{"compound": "Na3Cd3RuO8", "space_group": "R-3m", "method": "DFT (r2SCAN)", "mean Bader charge (Na) [e]": 0.88, "mean Bader charge (Cd) [e]": 1.30, "mean Bader charge (Ru) [e]": 2.30, "mean Bader charge (O) [e]": -1.10}